| Formula | Space group | Theory | Total-energy difference E(nonpolar reference) − E(polar) [meV per atom] |
|---|---|---|---|
| wurtzite AlP | - | r2SCAN | 314 |
| WMoS4 | Amm2, No. 38 | r2SCAN+rVV10 | 838 |
| 33R-SiC | R3m, No. 160 | r2SCAN | 605 |
| Cd5TeSe4 | P3m1 | r2SCAN+rVV10 | 99.0 |
| MnP4 | Cc | r2SCAN | 66.5 |
| CuHg2AlTe4 | Pmn2_1, No. 31 | r2SCAN+rVV10 | 213 |
| wurtzite AlSb | - | r2SCAN+rVV10 | 330 |
| Hg2BeTe3 | Cmc2_1, No. 36 | r2SCAN+rVV10 | 202 |